Simulation summary

Calculations on Ca4Te3S (P4/mmm) (element: S) with r2SCAN+rVV10, harmonic yield a root-mean-square displacement of S along one axis at 298 K by r2SCAN of 0.119 Å.